Within r2SCAN+U, Mg₃Eu₄H₁₄ in P-62m is found to have a Curie Weiss temperature of 6.5 K.

Within r2SCAN+U, Cd₂Eu₂As₃ in C2/m is found to have a Curie Weiss temperature of 8.6 K.

SnCoSc in P4/nmm was studied in r2SCAN (remark: With all its spins parallel, the crystal lies 24 meV per spin above this order in r2SCAN, which is far less than in the model. So its spins don't follow the model, and none of these values can be relied on), where its Curie Weiss temperature equals -66 K.

NbV2Sn in P4/mmm was studied in r2SCAN (remark: The state that began with all its spins parallel has moments of quite other sizes, and lies 89 meV per spin above this order in r2SCAN, which is far more than in the model. So its spins don't follow the model, and none of these values can be relied on), where its Curie Weiss temperature equals 923 K.

SnMoV₄ in P4/mmm was studied in r2SCAN, where its Curie Weiss temperature equals -353 K.

NbZrSr₂O₆ in P4/mmm was studied in r2SCAN, where its Curie Weiss temperature equals 66 K.

Within r2SCAN, Ti₃O₅ in P1 is found to have a Curie Weiss temperature of 95 K.

Within r2SCAN, NiCu₆GeS₈ in F-43m is found to have a Curie Weiss temperature of 2.2 K.